Crystal & Space group & System & Functional & Remark & net μ$_{spin}$ per cell [Bohr magnetons] & Maximum local spin moment [Bohr magnetons] \\
\hline
tetragonal ordered Mg$_{0.2}$Hg$_{0.8}$S & I$\bar{4}$m2 & substitutional phosphorus impurity at the sulfur site (P$_\text{S}$) (site 2 of 3), 10% P-doped & DFT (PBEsol) & doubtful & 0.334 & 0.069 \\